Simulation summary

optB88-vdW//rev-vdW-DF2 predicts that H loss from cyclo[CH(O)CH2CH2CHCHCH2CH2CH]* to the surface, giving cyclo[CCH(O)CH2CH2CHCHCH2CH2]* + H*, on Ir(100) (remark: the same calculation in rev-vdW-DF2 missed its lab check; no saddle was found on the path) has an energy barrier of the proposed pathway from the adsorbed reactant of 0.06 eV.

RPBE//rev-vdW-DF2 gives the dissociation of adsorbed AlH(CH3)2 into adsorbed AlH(CH3) and CH3 on Al-terminated RuAl(100) with 5.6 preadsorbed Cl atoms per nm² (supercell area of 1.07 nm²) (remark: the barrier may be too high, as the path starts above the reactants' lowest state; the search may have missed a lower arrangement of the layer; no saddle was found on the path) an energy barrier of the proposed pathway from the adsorbed reactant of 0.75 eV, an energy at the proposed path's maximum minus that of the non-interacting adsorbed products of 0.83 eV, a barrier along the proposed path, relative to the gas-phase reactant of -0.27 eV and a peak energy shift ΔE_peak vs. the clean surface (proposed path, gas-referenced energies) of 0.33 eV.

rev-vdW-DF2 predicts that the reaction Ru(dmbd)(CO)2* → Ru(dmbd)(CO)* + CO* on Ru(10-15) (dmbd: 2,3-dimethylbutadiene) (remark: this method missed its lab check; a bond is so stretched that an adsorbate may be little more than its pieces; the path may not begin at the reactant's pose; no saddle, as the path falls straight to the products) has an energy barrier of the proposed pathway from the adsorbed reactant of 0.00 eV.

RPBE//rev-vdW-DF2 gives the reaction Ti(C2H5)CpCl2* → TiCpCl2* + C2H5* on Al-terminated Al3Ti(110) (remark: a bond is so stretched that an adsorbate may be little more than its pieces; no saddle was found on the path) an energy barrier of the proposed pathway from the adsorbed reactant of 0.28 eV.

RPBE//rev-vdW-DF2 gives IrCl(CO)3(ads) → Ir(CO)3(ads) + Cl(ads) over Cl-precovered (5.9 per nm²) Al/Ir-terminated IrAl(110) (supercell area of 1.02 nm²) (remark: the layer rearranges into a higher form than its reference, and a lower one may exist; an adsorbed state may be short-lived; the barrier may be far too high, as the top wasn't joined to the reactant; no saddle, as the path falls straight to the products; the reactant is unbound in this method, so this means little) an energy barrier of the proposed pathway from the adsorbed reactant of 0.46 eV.

r2SCAN+rVV10//rev-vdW-DF2 gives the reaction Ni(acac)2* → Ni(acac)* + acac* on Al/Ni-terminated NiAl(110) precovered with 1.8 CH3CH(CH2)CH3 per nm² (1.64 nm² cell, acac: acetylacetonate) (remark: the same calculation in rev-vdW-DF2 missed its lab check on clean surfaces' barriers; the barrier may be far too high, as the top wasn't joined to the reactant; no saddle, as the path falls straight to the products) an energy barrier of the proposed pathway from the adsorbed reactant of 0.70 eV and a barrier along the proposed path, relative to the gas-phase reactant of -1.74 eV.

rev-vdW-DF2 predicts that the reaction SiH2I2* → SiHI2* + H* on Ni-terminated δ-Ni2Si(100) (axes b < a < c) precovered with 5.7 CO per nm² (1.05 nm² cell) (remark: this method missed its lab check on clean surfaces' barriers; the layer rearranges into a higher form than its reference, and a lower one may exist; it may split as it lands; no saddle was found on the path) has an energy barrier of the proposed pathway from the adsorbed reactant of 0.00 eV.

rev-vdW-DF2 gives SiCl2F* → SiCl2* + F* on the Si/Ti-terminated C54-TiSi2(131) surface (lattice parameters a < b < c) (remark: this method missed its lab check; no saddle, as the path falls straight to the products; further bonds break past the saddle) an energy barrier of the proposed pathway from the adsorbed reactant of 0.20 eV.

RPBE//rev-vdW-DF2 gives the decomposition of Ta(CH3)3Cl2* to Ta(CH3)2Cl2* + CH3* on Si-terminated TaSi2(10-12) with an overlayer of 11.8 Si atoms nm⁻² (supercell area of 1.53 nm²) (remark: the surface itself rearranges; no saddle, as the path falls straight to the products; further bonds break past the saddle; the reactant is unbound in this method, so this means little) an energy barrier of the proposed pathway from the adsorbed reactant of 0.18 eV.

r2SCAN+rVV10//rev-vdW-DF2 predicts that the elementary step Si3H8* → SiH3SiH2SiH2* + H* on the Si termination of NbSi2(10-12) at 9.1 nm⁻² Cl precoverage (supercell area of 1.53 nm²) (remark: the same calculation in rev-vdW-DF2 missed its lab check on clean surfaces' barriers; the surface itself rearranges; an adsorbed state may be short-lived; it may split as it lands; the layer has a lower arrangement that the search missed; the layer rearranges into a higher form than its reference, and a lower one may exist; the search may have missed a lower arrangement of the layer; may include a further rebuilding of the surface; the barrier may be far too high, as the top wasn't joined to the reactant; getting through the layer probably has a higher barrier; no saddle, as the path falls straight to the products; further bonds break past the saddle) has an energy barrier of the proposed pathway from the adsorbed reactant of 0.67 eV.

optB88-vdW//rev-vdW-DF2 gives the reaction CO* → C* + O* on Al-terminated D023-ZrAl3(110) (remark: the same calculation in rev-vdW-DF2 missed its lab check; no saddle was found on the path) an energy barrier of the proposed pathway from the adsorbed reactant of 0.30 eV and a barrier along the proposed path, relative to the gas-phase reactant of -0.74 eV.

RPBE//rev-vdW-DF2 gives the reaction Cu(hfac)2* → Cu(hfac)* + hfac* on Al/Cu-terminated θ-CuAl2(101) (hfac: hexafluoroacetylacetonate) (remark: a bond is so stretched that an adsorbate may be little more than its pieces; the program warned about an electronic state; it probably has a faster way to split; no saddle was found on the path; further bonds break past the saddle) an energy barrier of the proposed pathway from the adsorbed reactant of 0.19 eV.

r2SCAN+rVV10//rev-vdW-DF2 gives the reaction RhCl(CO)2* → RhCl(CO)* + CO* on Si-terminated MnP-type RhSi(011) (axes b < a < c) precovered with 7.6 CH3 per nm² (1.58 nm² cell) (remark: the same calculation in rev-vdW-DF2 missed its lab check on clean surfaces' barriers; the surface itself rearranges; the layer rearranges into a higher form than its reference, and a lower one may exist; the search may have missed a lower arrangement of the layer; the barrier may be far too high, as the top wasn't joined to the reactant; no saddle, as the path falls straight to the products) an energy barrier of the proposed pathway from the adsorbed reactant of 0.52 eV.

RPBE//rev-vdW-DF2 gives the surface reaction SiH4_ads → SiH3_ads + H_ads on Rh(211) with 5.6 × 10¹⁴ cm⁻² of preadsorbed Cl (supercell area of 1.07 nm²) (remark: an adsorbed state may be short-lived; only a state on top of the layer, and a chemisorbed one may have been missed; it may split as it lands; no saddle, as the path falls straight to the products; the reactant is unbound in this method, so this means little) an energy barrier of the proposed pathway from the adsorbed reactant of 0.33 eV.

RPBE//rev-vdW-DF2 predicts that the reaction AlH2(dmap)* → AlH(dmap)* + H* on Ni(111) (dmap: 1-dimethylamino-2-propoxide) (remark: no saddle, as the path falls straight to the products; further bonds break past the saddle; the top lies below the separated reactants or products) has an energy barrier of the proposed pathway from the adsorbed reactant of -0.29 eV and a barrier along the proposed path, relative to the gas-phase reactant of -1.00 eV.

RPBE//rev-vdW-DF2 predicts that the reaction Al(Me-amd)(C2H5)2* → Al(Me-amd)(C2H5)* + C2H5* on Al/Cu-terminated η2-CuAl(001) (axes b < c < a) (Me-amd: N,N'-dimethylacetamidinate) (remark: no saddle was found on the path) has an energy barrier of the proposed pathway from the adsorbed reactant of 0.22 eV and a barrier along the proposed path, relative to the gas-phase reactant of 0.28 eV.

RPBE//rev-vdW-DF2 predicts that Si2H6* → 2 SiH3* on Si-precovered Mo(321) (5.4 Si/nm²) (supercell area of 1.11 nm²) (remark: an adsorbate has partly split; it may split as it lands; the barrier may be far too high, as the top wasn't joined to the reactant; no saddle, as the path falls straight to the products; further bonds break past the saddle) has an energy barrier of the proposed pathway from the adsorbed reactant of 0.79 eV.

RPBE//rev-vdW-DF2 gives the reaction AlH2(Me-amd)* → AlH(Me-amd)* + H* on Al/Sc-terminated Al3Sc(111) (Me-amd: N,N'-dimethylacetamidinate) (remark: no saddle, as the path falls straight to the products; the reactant is unbound in this method, so this means little; the top lies below the separated reactants or products) an energy barrier of the proposed pathway from the adsorbed reactant of -0.96 eV.

r2SCAN+rVV10//rev-vdW-DF2 gives the MoSi2(110) surface step SiF2I(a) → SiF2(a) + I(a) (tetragonal phase, Mo/Si-terminated) (remark: the same calculation in rev-vdW-DF2 missed its lab check; no saddle, and the path may rise further; the top lies below the separated reactants or products) an energy barrier of the proposed pathway from the adsorbed reactant of 0.05 eV.

r2SCAN+rVV10//rev-vdW-DF2 gives Hf(HCl)(NH)Cl3* formation from Hf(NH2)Cl4* on Hf/N-terminated HfN(100) (remark: the same calculation in rev-vdW-DF2 missed its lab check; no saddle was found on the path) an energy barrier of the proposed pathway from the adsorbed reactant of 1.96 eV.